Calculations on intermetallic TiPdAuGa (space group F-43m) with DFT (r2SCAN) yield a mean Bader charge (Ti) of 1.53 e, a mean Bader charge (Pd) of -0.82 e, a mean Bader charge (Au) of -1.11 e and a mean Bader charge (Ga) of 0.40 e.
With DFT (r2SCAN), we obtain for YRhSb2 (yttrium rhodium antimonide) (space group P4/nmm) a sizes of spin moments (with spin-orbit coupling, Rh) of 0.36 μB and a net spin moment (with spin-orbit coupling) of 0.40 μB per formula unit.
With DFT (r2SCAN), we obtain for intermetallic RhIrZn6 (space group Pmm2) an absorption of a small sphere in water (400 to 700 nm) of 18 μm²/μm³ and an absorption of a small sphere in water (700 to 1350 nm) of 5.5 μm²/μm³.
Calculations on K2ScUSe4 (potassium scandium uranium selenide) (space group P2/m) with r²SCAN+rVV10 yield a nearest neighbours (Sc–Se) of 2.76 Å, a nearest neighbours (U–Se) of 2.92 Å and a nearest neighbours (K–Se) of 3.21 Å.
With DFT (r2SCAN), we obtain for Pd5AuSi (palladium gold silicide) (space group P4/mmm) a plasma frequency of 5.66 eV, a rms Fermi velocity of 7.76 ×10⁵ m/s, a resistivity times mean free path of 12.4 ×10⁻¹⁶ Ω m², a lowest plasma frequency of 4.70 eV, a highest plasma frequency of 6.09 eV and a resistivity times mean free path along best axis of 10.9 ×10⁻¹⁶ Ω m².
With DFT (r2SCAN), we obtain for AcBiPa2O8 (actinium bismuth protactinium oxide) (space group Pmmm) a mean Bader charge (Bi) of 2.04 e, a mean Bader charge (Ac) of 2.28 e, a mean Bader charge (Pa) of 2.97 e and a mean Bader charge (O) of -1.28 e.
With DFT (r2SCAN), we obtain for VRh6Ge (vanadium rhodium germanide) (space group P4/mmm) a mean interband ε2 from 800 to 2500 nm of 61.
Calculations on Ti5Co6Ga (space group Immm) with DFT (r2SCAN) yield a formation energy of -0.43 eV per atom.
Calculations on YH2Br (space group P-3m1) with r²SCAN+rVV10 yield an electrons per atom (filled shells, Y 4d) of 1.9, a band centre from the valence band top (filled shells, Y 4d) of -3.80 eV, an electrons per atom (filled shells, H 1s) of 1.2, a band centre from the valence band top (filled shells, H 1s) of -3.96 eV, an electrons per atom (filled shells, Br 4p) of 5.3 and a band centre from the valence band top (filled shells, Br 4p) of -3.53 eV.
With DFT (r2SCAN), we obtain for intermetallic La6Zn5Bi (space group Cmmm) an electrons per atom (filled shells, Bi 6s) of 1.6, a band centre from the Fermi level (filled shells, Bi 6s) of -10.94 eV, an electrons per atom (filled shells, Bi 6p) of 3.6 and a band centre from the Fermi level (filled shells, Bi 6p) of -2.43 eV.
With r²SCAN+SOC, we obtain for cesium sodium hexacyanocobaltate(III) (space group P21/c) a valence spin splitting of 0.00 meV, a valence spin splitting coefficient α of 0.00 eV Å, a conduction spin splitting of 0.00 meV and a conduction spin splitting coefficient α of 0.00 eV Å.
Calculations on Co2RhPt9 (space group P4/mmm) with DFT (r2SCAN) yield a sizes of spin moments (with spin-orbit coupling, Co) of 2.31 μB and a sizes of spin moments (with spin-orbit coupling, Rh) of 0.71 μB.
With DFT (r2SCAN), we obtain for Ba2RhIrGa6 (space group C2/m) an absorption of a small sphere in water (400 to 700 nm) of 13 μm²/μm³ and an absorption of a small sphere in water (700 to 1350 nm) of 3.9 μm²/μm³.
With DFT (r2SCAN), we obtain for Ca5Pt4Ag (space group P4/mmm) a resistivity times mean free path along worst axis of 30.9 ×10⁻¹⁶ Ω m².
With DFT (r2SCAN), we obtain for CrFeGe2 (chromium iron germanide) (space group P21) a formation energy of 0.06 eV per atom.
Calculations on zinc orthotellurate (space group R3) with r²SCAN shifted to the HSE06 gap yield a refractive index at 589 nm (across c) of 2.02 and a refractive index at 589 nm (along c) of 2.00.
Calculations on BaNd2PdO5 (barium neodymium palladium oxide) (space group P4/mbm) with r²SCAN shifted to the HSE06 gap (remark: 4f levels left out) yield an onset of direct absorption at 1 per μm of 4.17 eV, a calculated onset above band gap of 0.07 eV, an onset of direct absorption at 10 per μm of 4.34 eV, a direct absorption at 589 nm of 0.00 per μm and an efficiency of an ideal solar cell 0.5 μm thick by direct absorption of 0.0 %.
Calculations on NaFe2I2Br6 (space group P-1) with r²SCAN+U+rVV10 yield a mean Bader charge (Na) of 0.88 e, a mean Bader charge (Fe) of 1.36 e, a mean Bader charge (I) of -0.15 e and a mean Bader charge (Br) of -0.55 e.
Calculations on K2BaS12O12 (space group P2/c) with r²SCAN shifted to the HSE06 gap yield a refractive index at long wavelengths of 1.81, an electronic permittivity of 3.26, a refractive index at 589 nm of 1.85, a birefringence at long wavelengths of 0.134, a birefringence at 589 nm of 0.164 and a Abbe number of 24.
Calculations on Y2CoAuC (yttrium cobalt gold carbide) (space group P4/mmm) with DFT (r2SCAN) yield an electrons per atom (filled shells, C 2p) of 3.5 and a band centre from the Fermi level (filled shells, C 2p) of -3.45 eV.
With DFT (r2SCAN), we obtain for intermetallic Ag2Au4Zn (space group Cmmm) a mean Bader charge (Ag) of 0.12 e, a mean Bader charge (Au) of -0.22 e and a mean Bader charge (Zn) of 0.64 e.
With r²SCAN+rVV10, we obtain for CuAlCr4Te8 (space group F-43m) a largest spin moment within a sphere of 3.14 μB and a best other order less best altermagnet of -63 meV per magnetic atom.
Calculations on SmNiC2 (space group Amm2) with DFT (r2SCAN) yield an elastic constant (C11) of 215 GPa, an elastic constant (C12) of 77.2 GPa, an elastic constant (C13) of 86.6 GPa, an elastic constant (C22) of 366 GPa, an elastic constant (C23) of 142 GPa and an elastic constant (C33) of 311 GPa.
With DFT (r2SCAN), we obtain for intermetallic CrFe2Pd8 (space group C2/m) a formation energy of -0.15 eV per atom.